| compound | space group | method | remark | highest phonon wavenumber at q = 0 (without LO–TO splitting) [cm-1] |
|---|---|---|---|---|
| MoGeSi | No. 107 | MACE-MPA-0 (machine-learned potential) | without LO-TO splitting | 317 |